DFT results

CdMgSeTe in Pmn21
functional: r2SCAN
harmonic average of the effective mass of holes over crystal directions: 0.514 m₀
VRH shear modulus G: 15.57 GPa
Hill-averaged Young's modulus: 41.78 GPa
Poisson's ratio ν_H in the Hill approximation: 0.342
longitudinal acoustic velocity (polycrystalline average): 3.729 km s⁻¹

zinc-blende MgSe in F-43m
functional: PBEsol
harmonic average of the effective mass of holes over crystal directions: 0.493 m₀